How well do first-principles methods describe CsEu(NH2)3 (C2/c)?

Density. Calculations give 3.64 g/cm³ with r²SCAN. In the lab it is 3.68 g/cm³ (distorted perovskite, single crystal, direct density measurement).